Computed values

Compound, System, Functional, Remark, Result
"aqueous cleavage of the In-O bond of In(OH)2(H2O)-OSn(OH)3 (a cluster model of an oxide of In, Ga, Zn or Sn, such as IGZO or ITO) by water", "model with 3 extra explicit waters, bond hydrolysis in pure water", ωB97M-V/SMD//B3LYP-D4, "this method missed its lab check; the change with temperature is unreliable; the metal has fewer neighbors than in many solids, so may react far more easily than its film; the metal may hold too few waters; ωB97M-V's barriers on metals are below measured ones; forms with a further bridge, which can be much lower, were left out", "overall free-energy barrier ΔG‡ (80 °C, largest climb from the reactants or any earlier minimum) 38.9 kJ mol⁻¹; log10 of the reaction rate per bond in 1/s from the Eyring equation for pure water at 80 °C 7.1; overall free-energy barrier ΔG‡ (160 °C, largest climb from the reactants or any earlier minimum) 42.3 kJ mol⁻¹; log10 of the reaction rate per bond in 1/s from the Eyring equation for pure water at 160 °C 7.9"
"P42/nmc tetragonal HfO2:(La,F), La on 6.25% of cation sites, F on 3.12% of anion sites", "fully relaxed Hf30La2O62F2 supercell, one special quasi-random structure", DFT-r2SCAN, "not checked against measurements; the tetragonal cell is distorted, and is tetragonal only on average", shortest axis of the pseudocubic unit cell 5.118 Å; intermediate edge length of the pseudocubic cell 5.121 Å; long-axis lattice parameter of the pseudocubic cell 5.287 Å
amorphous phase of In-Ga-Zn-O with 1:3:2 cation stoichiometry, "O atom (bonded to 1 In, 1 Ga and 2 Zn; 2.75 Å from the defect) at interstitial H (charge -1; as a hydroxyl; nearest metals Zn at 2.4 Å, Zn at 2.5 Å, Zn at 2.8 Å, In at 2.9 Å and Ga at 2.9 Å)", HSE06 on r²SCAN geometries, "such values missed their lab check; a learned potential made the glass; metals trap two of the electrons, and in HSE06 such forms are almost never as stable as charge +1", ¹⁷O quadrupolar coupling constant C_Q -2.77 MHz
lone molybdenum atom on ruthenium (0001) carrying 25% of a monolayer of nitrogen, -, RPBE, not checked against measurements; the added element's arrangement is assumed, lowest hopping diffusion barrier 0.713 eV
NHNH adsorbed on Mo(321), -, detailed balance with unit sticking on rev-vdW-DF2, this method missed its lab check on binding energies, log10 of the desorption rate constant in s⁻¹ at 200 °C -20.3; log10 of the desorption rate constant in s⁻¹ at 300 °C -13.7; log10 of the desorption rate constant in s⁻¹ at 400 °C -9.2
amorphous HfO2 with 6.7 OH/nm², "MoCl5 adsorbed on a full inhibitor layer of 3-hexyne (bound by hexyne + H* → C6H11*; 2.5 per nm²), less one molecule per cell,, 1.19 nm² of surface per supercell", optB88-vdW//r²SCAN+rVV10, not checked against measurements; one patch of a glass that a learned potential made, ΔE_ads for the molecularly adsorbed state (negative = stable) -1.49 eV
Pca21-phase HfO2 doped with 12.5% Gd and 6.25% Ti (cation-site basis) and containing 3.12% compensating O vacancies (O-site basis), "zero stress, one Hf26Gd4Ti2O62 SQS supercell, coherent switching, oxygen moving across the cation planes, Pbcm pathway", HSE06 on r²SCAN+rVV10 geometries, the polar phase is strongly distorted; 4f levels left out, theoretical band-gap energy (at the transition state) 4.69 eV
α-cristobalite SiO2(101) with single silanols (one OH per surface Si) at 4.9 per nm², "reaction O-H* + MoCl5 → O-MoCl4* + HCl (first ligand exchange), slab model with a 1.63 nm² lateral cell", rev-vdW-DF2//r²SCAN+rVV10, r2SCAN+rVV10 missed its lab check on barriers, "Ea (relative to the adsorbed state) 0.51 eV; energy of the transition state above the separated reactants -0.26 eV; backward barrier from an intermediate 0.59 eV; energetic span of the reaction path, desorption included (largest rise from any state to a later one) 0.51 eV"
"amorphous Si3N4 with NH2 and NH site densities of 4.3 and 4.3 nm⁻², respectively, vs. amorphous SiO2 with an OH site density of 4.1 nm⁻²", "initial uptake of dichlorobis(cyclopentadienyl)hafnium with no inhibitor, precursor pressure of 10 Pa", transition-state theory on optB88-vdW//r²SCAN+rVV10 (no better than guessing on published processes), "r2SCAN+rVV10 missed its lab check on sticking probabilities; first steps on ideal surfaces, not a film's selectivity; one patch of a glass that a learned potential made; the reference surface relaxed to a lower form; the slab has a lower form; this approach missed its lab check on selectivity; uptake on SiO2 may be too low", base-10 logarithm of the uptake rate on Si3N4 normalized to that on SiO2 at 250 °C -3.5; base-10 logarithm of the uptake rate on Si3N4 normalized to that on SiO2 at 350 °C -2.6
"bilayer-stepped 4H-SiC(000-1), otherwise H-saturated", "reaction NH3(g) → NH2* + H* (dissociative adsorption; NH2 goes to the Si atom and H to the C atom) at an atom of a step's edge and a top atom bonded to it (bare Si and bare C), slab model with a 2.62 nm² lateral cell", r²SCAN+rVV10, -, "R(N-Si) in the transition-state geometry, new bond 1.86 Å; R(H-C) in the transition-state geometry, new bond 1.59 Å; TS bond length of the N–H bond that is cleaved 1.26 Å; lower bound on ν‡ (imaginary mode, absolute value) 1410 1/cm"
O⁻ formation from gas-phase As(O)H2⁻ by neutral loss of AsH2, -, ωB97M-V//ωB97X-D3(BJ), not checked against measurements, energy change on dissociation at 0 K 4.01 eV
appearance of H⁺ from gaseous YH3 under electron impact (co-products: YH2 + 2 e⁻), -, ωB97M-V//ωB97X-D3(BJ), not checked against measurements, thermodynamic energy threshold E_thr at 0 K 16.57 eV
N substituting for one Ir atom at a depth of 0.6 Å in Si-terminated IrSi(011), "b < a < c setting, N relaxes off-site", rev-vdW-DF2, -, z(N) − z(top atoms of clean surface) -1.09 Å; distance of N from the ideal lattice position 1.10 Å; nearest-neighbor N–Si distance 1.80 Å; nearest-neighbor N–Ir distance 2.24 Å; Bader net atomic charge Q(N) -1.98 e; maximum host-atom displacement 0.49 Å
gas-phase dissociation SiH3(NEtMe) → SiH3 + NEtMe, -, B2GP-PLYP-D3(BJ)//ωB97X-D3(BJ), not checked against measurements, energy required to break the bond at T = 0 K 3.76 eV
monoclinic HfO2(010) sandwiched between W(110) electrodes with 5.6 additional O atoms/nm², Hf atom (bonded to 7 O at 2.00 to 2.30 Å; bonded to the added O; 2.7 Å into the monoclinic HfO2(010) from the electrode's outer plane) at interstitial O (1.5 Å into the monoclinic HfO2(010) from the electrode's outer plane) in a stack, DFT-r2SCAN, one small model of the interface, Hf Bader charge (ground state) 2.64 e; screening charge (electrons gained) on the core-hole atom in bands within roughly 1 eV of EF 0.43
RhH(PF3)2* dissociation to Rh(PF3)2* + H* on the RhAl(110) surface exposing both Al and Rh, -, r²SCAN+rVV10//rev-vdW-DF2, the same calculation in rev-vdW-DF2 missed its lab check, forward activation barrier from the adsorbed reactant 0.05 eV